Computed values

When a surface Hf atom (bonded to 5 O and N, and to O of the adsorbate; 1.2 Å below the adsorbate-free surface's top heavy atom) beside reacted CoCp(CO)2 (turned into C7H7CoNO2 (with NH2 from the slab, on Hf)) on aminated monoclinic HfO2(001), with 3.8 bridging NH2 and 3.8 bridging OH per nm² (coverage 0.95 per nm²) is calculated with r2SCAN ΔSCF on r2SCAN+rVV10 geometries (remark: its lab check passed, but had no case like this; the surface is metastable, as it has a lower form; other products may be lower; less sure for a transition metal in a compound), the Hf 4f7/2 CLS in the initial-state approximation, relative to the substrate peak is -0.23 eV.